DFT results

compound & system & method & remark & result \\
\hline
Ir(CH$_2$CHCH$_2$)(CO)$_3$* dissociation into Ir(CH$_2$CHCH$_2$)(CO)$_2$* and CO* on Ir(100) & - & r²SCAN+rVV10//rev-vdW-DF2 & this method puts whole depositions too far uphill & reaction energy for separately adsorbed reactants and products -0.45 eV \\
breakdown of RhCl(PF₃)₂ already adsorbed on rhodium (211) into RhCl(PF₃)* and PF₃* & - & RPBE//rev-vdW-DF2 & this method puts whole depositions too far uphill; a bond is so stretched that an adsorbate may be little more than its pieces & reaction energy for separately adsorbed reactants and products -0.90 eV \\
Al(CH$_3$CH(CH$_2$)CH$_3$)(ads) + H(ads) → Al(ads) + CH$_3$CH(CH$_3$)CH$_3$(ads) on Ni$_2$Al$_3$(10-11) (Al termination) & - & rev-vdW-DF2 & this method puts whole depositions too far uphill & reaction energy for separately adsorbed reactants and products 0.13 eV \\
clean Si(001)-2×1 with rebonded SB steps & reaction SbH3(g) → SbH2* + H* (dissociative adsorption) at the two atoms of the upper terrace's last dimer (bare Si and bare Si), 4.73 nm² cell & HSE06-D3(BJ)//r²SCAN+rVV10 & not checked against measurements; the steps were kept buckled, though a level form with spins is lower in some methods & E$_{rxn}$ (product vs. separated reactants) -2.67 eV \\
splitting of surface-bound SiHI into surface-bound SiI and one hydrogen adatom on the silicon/titanium-terminated (131) face of C54 TiSi$_2$ (a-axis shortest, c-axis longest) & - & RPBE//rev-vdW-DF2 & not checked against measurements & reaction energy for separately adsorbed reactants and products -0.02 eV \\
SiF$_3$CH$_3$(a) → SiF$_2$CH$_3$(a) + F(a) on CoSi$_2$(110)-Co/Si & - & r²SCAN+rVV10//rev-vdW-DF2 & not checked against measurements & reaction energy for separately adsorbed reactants and products -0.22 eV \\
surface reaction SiH$_3$CH$_3$(ads) → SiH$_2$CH$_3$(ads) + H(ads) on Ni/Si-terminated NiSi(111) initially covered with PF$_3$ at 2.6 per nm² & 1.16 nm² surface supercell & RPBE//rev-vdW-DF2 & not checked against measurements; the layer rearranges into a higher form than its reference, and a lower one may exist & reaction energy for separately adsorbed reactants and products -0.98 eV \\
adsorbate-free m-ZrO$_2$(-111) & ligand transfer O* + BF3 → O-BF2* + F*, which hands F to a top Zr atom (originally bonded to 6 O), surface unit cell of 1.33 nm² & ωB97M-V//r²SCAN+rVV10 & not checked against measurements; the ligand ends on another atom & product energy with respect to the separated reactants -2.26 eV; reaction energy relative to the separated reactants, at the most favorable site found -2.47 eV \\
a-HfSiO$_4$ & reaction Hf-O + H2S → Hf-SH + H-O of one molecule with one Hf-O bond, average of 3 typical bonds & PBE0-D3(BJ) on r²SCAN+rVV10 geometries & the same calculation in r2SCAN+rVV10 missed its lab check on reaction energies; a learned potential made the glass; the search is unsure in glasses with a metal; many such bonds gave no path; at some sites the attacked bond doesn't fully break; at some sites it includes a lasting rearrangement of the glass & product-state energy with the free molecule plus empty glass as the zero of energy (negative = more stable) 0.64 eV \\
AlHCl₂* dissociation to AlCl₂* + H* on the (110) face of Al-terminated D0₂₃ (ZrAl3-type) ZrAl₃ & - & r²SCAN+rVV10//rev-vdW-DF2 & this method puts whole depositions too far uphill & reaction energy for separately adsorbed reactants and products 0.20 eV \\
hydroxylated MgO(111), with 13.1 bridging OH per nm² & reaction O-H* + Si2Cl6 → O-Si(SiCl3)Cl2* + HCl (first ligand exchange; SiCl3 = trichlorosilyl), 0.91 nm² surface cell & rev-vdW-DF2//r²SCAN+rVV10 & not checked against measurements & E(separated products) − E(separated reactants) -1.14 eV; reaction energy from isolated reactants to adsorbed products (before desorption) -1.39 eV; energy cost of releasing the product molecule from the surface into the gas phase 0.25 eV \\
the reaction Al(acac)I2* → Al(acac)I* + I* on Al/Cu-terminated η2-CuAl(001) (axes b < c < a) & acac: acetylacetonate & RPBE//rev-vdW-DF2 & this method puts whole depositions too far uphill & reaction energy for separately adsorbed reactants and products -0.78 eV \\
the reaction H2* → 2 H* on Si-terminated tetragonal WSi2(112) precovered with 9.6 Cl per nm² & 1.24 nm² cell & RPBE//rev-vdW-DF2 & not checked against measurements; a stray imaginary mode, so a lower structure may lie near; the surface itself rearranges; the layer rearranges into a lower form than its reference; the search may have missed a lower arrangement of the layer; may include a further rebuilding of the surface & reaction energy for separately adsorbed reactants and products 0.07 eV \\
hydroxylated (101) surface of α-cristobalite SiO$_2$, 4.9 OH nm⁻², all single silanols & reaction O-Ta(NMe2)4* + O → O-Ta(NMe2)3(NMeCH2)* + OH (hydrogen abstraction by a radical; following O-H* + Ta(NMe2)5 → O-Ta(NMe2)4* + HNMe2; the grafted Ta is bonded to one O of the surface), surface cell area 1.63 nm² & ωB97M-V//r²SCAN+rVV10 & not checked against measurements & energy change from the separated reactants to the separated products, at the energetically preferred site found -0.46 eV \\
hydrogen transfer from adsorbed C$_2$H$_5$ to the Si-terminated HfSi(210) surface (b < c < a setting) to form adsorbed CH$_3$CH & - & RPBE//rev-vdW-DF2 & not checked against measurements & reaction energy for separately adsorbed reactants and products -0.05 eV \\
hydrogen-terminated germanium (111) with one Ge-H bond per top-layer atom & etch step (*Ge)3GeH + F(g) → (*Ge)3Ge• + HF(g) (F• taking H), 1.25 nm² supercell & RPBE//r²SCAN+rVV10 & not checked against measurements & E(separated products) − E(separated reactants) -3.00 eV \\